Calculated properties

Compound; Case; Theory; Remark; Result
hydroxylated α-cristobalite SiO2(101) (single silanols, 4.9 OH/nm²); band of the antisymmetric Hf-O stretch of OH bonded to Hf (one mode per cell) at the reacting site before the step Hf-O-H* + SiH3(NiPr2) → Hf-O-SiH3* + HNiPr2 (earlier: HfCl4 binds at O-H and loses Cl as HCl, then H2O replaces the grafted group's Cl with OH, releasing HCl (three times)), 1.6 nm² cell; rev-vdW-DF2; "not checked against measurements; less sure, as it couples to atoms that were held"; infrared band strength per cell for out-of-plane polarisation 0.4 km/mol
adsorbate-free Si(100) with tilted dimers in a p(2×2) arrangement; band of the symmetric C-H stretch of CH3 bonded to Si (3 modes per cell) at the reacting site after the step SiMe3Cl → SiMe3* + Cl*, 1.2 nm² cell; rev-vdW-DF2; "not checked against measurements; the product may have lower forms"; infrared band strength per cell for out-of-plane polarisation 1.2 km/mol
diamond(100)-(2×1), with one H on each dimer atom; "band of the C-H stretch of CH bonded to three C (mixed with the motion of the slab's own bonds; 16 modes per cell), 1.0 nm² cell"; PBEsol; "not checked against measurements; rough, from few k-points"; sum of the two in-plane components of the infrared intensity per cell 380 km/mol
(OH + H)/Ge(100)-(2×1) with one pair on every dimer and all pairs oriented alike along the row; band of the Ge-H stretch of GeH bonded to three Ge (one mode per cell) at the reacting site after the step O-H* + MoO2Cl2 → O-MoO2Cl* + HCl, 1.3 nm² cell; PBEsol; "not checked against measurements; the product may have lower forms; rough, from few k-points"; sum of the two in-plane components of the infrared intensity per cell 3.2 km/mol
bare (0001) facet of β-phase Si3N4; "band of the umbrella of CH3 bonded to C (mixed with the wag of CH2 bonded to C and N; 6 modes per cell) at the reacting site after the step Hf(NEtMe)4 → Hf(NEtMe)3* + NEtMe*, 1.5 nm² cell"; rev-vdW-DF2; "not checked against measurements; the product may have lower forms"; infrared band strength per cell for out-of-plane polarisation 25 km/mol
hydroxylated α-Al2O3(0001) surface with 15.3 bridging OH groups per nm²; "band of the antisymmetric C-H stretch of CH3 bonded to N (the lower in wavenumber of 2 such; 2 modes per cell) at the reacting site after the step O-H* + SiMe2(NMe2)2 → O-SiMe2(NMe2)* + HNMe2, 1.4 nm² cell"; PBEsol; "not checked against measurements; the product may have lower forms"; infrared band strength per cell for out-of-plane polarisation 80 km/mol
AlN(10-10), with one NH2 on each top Al and one H on each top N; "band of the Al-N stretch of NH2 bonded to Al (mixed with the motion of the slab's own bonds; 2 modes per cell) at the reacting site before the step N-H* + HfCl4 → N-HfCl3* + HCl, 0.9 nm² cell"; HSE06-D3(BJ); not checked against measurements; infrared band strength per cell for out-of-plane polarisation 0.5 km/mol
hydroxylated (-111) surface of monoclinic HfO2 with 2.3 terminal OH/nm² and 2.3 bridging OH/nm²; "band of the bend of OH bonded to two Hf (the lower in wavenumber of 2 such; 2 modes per cell) at the reacting site before the step O-H* + Hf(OMe)4 → O-Hf(OMe)3* + MeOH, 1.3 nm² cell"; rev-vdW-DF2; not checked against measurements; infrared band strength per cell for out-of-plane polarisation 49 km/mol